Calculated properties

Task: estimate the HSEsol result for cadmium cyanamide (space group R-3m) (remark: without LO-TO splitting).
Answer: highest Γ-point phonon frequency 2075 cm^-1

Task: estimate the r2SCAN+rVV10 result for a (001) slab of SnMgAg2S4 (space group P-42m) (remark: may be polar).
Answer: γ_surf 1.24 J m⁻²

Q: What does Boltzmann equation in r2SCAN give for Sc2O2Se (space group P6_3/mmc)?
A: The wave-like tunneling fraction of the lattice thermal conductivity at 300 K from the Boltzmann transport equation with r2SCAN is 1.77 %, the ratio of κ_L in the most conductive direction to that in the least conductive at 300 K (Boltzmann transport, r²SCAN) is 1.06, the lattice thermal conductivity along the least conductive direction at 300 K (r2SCAN) is 12.74 W m-1 K-1, the mean relative spectral width of the phonon modes at 300 K from Boltzmann transport theory at the r²SCAN level is 1.32 % and the BTE-calculated mean phonon thermal conductivity κ_ph at 300 K using the r²SCAN functional is 13.23 W m-1 K-1.

Q: What does DFT-r2SCAN give for anti-Ruddlesden-Popper Ca4Sb2O (space group I4/mmm)?
A: The compression modulus is 54 GPa.